r2SCAN+rVV10 run on ZnSnO3 (amorphous), reaction Zn-O + NH3 → Zn-NH2 + H-O of one molecule with one Zn-O bond, one representative 2.09 Å bond, the attacked zinc having 4 O neighbours and the leaving O having 2 Sn and 1 Zn neighbours at 95° and 140° from the bond, at the transition state (remark: a learned potential made the glass; other bonds change too) finished: Bader charge of the attacked Zn = 1.30 e, Bader charge of the leaving O = -1.29 e, Bader charge of the molecule's N = -1.42 e, Bader charge of the transferred H = 0.56 e
r2SCAN+rVV10 run on InGaZnO4 (amorphous), reaction Zn-O + H2S → Zn-SH + H-O of one molecule with one Zn-O bond, at one 1.97 Å bond picked for a low transition state and for a low product, with the attacked Zn bonded to 4 O, and the leaving O to 2 Zn and 2 In at angles of 84°, 113° and 166° to the bond, at the transition state (remark: a learned potential made the glass; other bonds change too; the attacked bond doesn't fully break) finished: Bader charge of the attacked Zn = 1.29 e, Bader charge of the leaving O = -1.26 e, Bader charge of the molecule's S = -0.30 e, Bader charge of the transferred H = 0.30 e